Simulation summary

crystal & space group & case & theory & remark & electron work function [eV] \\
\hline
CoGe2 & P-3m1 & (10-10) surface, 5.3 Å film & DFT (PBE) & - & 4.55 \\
Ti-Ag compound TiAg & P4/nmm & (100) surface plane, 5.7 Å thick film & DFT-LDA & - & 3.98 \\
hafnium monosilicide(11-20) & P6_3/mmc & 9.3 Å thick film & DFT (PBEsol) & - & 4.43 \\
manganese monophosphide & - & (001)-oriented film, thickness ~9 Å, B replacing the outermost P atoms & DFT (PBEsol) & doubtful: the cells may be in different spin or electronic states, so their differences needn't come from the stated change & 4.99 \\
ordered Mg0.5Zn0.5(100) & Pmmn & 7.8 Å thick film & DFT (PBEsol) & - & 2.85 \\
Ni2TlS2 & I4/mmm & (101) surface, 3.6 Å film & DFT (PBEsol) & - & 4.70 \\
strontium disilicide & - & (11-20)-oriented film, thickness ~10 Å, La replacing the outermost Sr atoms & DFT (PBEsol) & - & 3.87 \\
barium nickel arsenide (BaNi2As2) & C2/m & (001) surface plane, 11.8 Å thick film & DFT (PBE) & - & 4.13 \\
Ni-Ag compound Ni2Ag3 & - & (100)-oriented film, thickness ~8 Å, Mg replacing the outermost Ag atoms & DFT (PBE) & - & 3.38 \\
Li-Au-Ga compound Li2AuGa & F-43m & (110) surface plane, 4.4 Å thick film & DFT (PBEsol) & - & 3.21 \\
Cu-Zn-Al compound CuZnAl4 & I422 & (100) surface plane, 6.1 Å thick film & DFT (PBEsol) & - & 4.37 \\
SnGeTe2Se2 & - & freestanding sheet & DFT (PBE) & - & 5.22 \\